Computed values

crystal	space group	functional	result
PdZnInGa	Cm	r²SCAN	main component Vzz of the EFG tensor at Ga -4.27 ×10²¹ V/m²; ηQ(Ga) 0.76; absolute value of eQV_zz/h at the gallium nucleus 17.6 MHz; highest zero-field quadrupole resonance frequency of the Ga nuclei 9.63 MHz
Ag5In	Amm2	r²SCAN	V/N 18.1 Å³/atom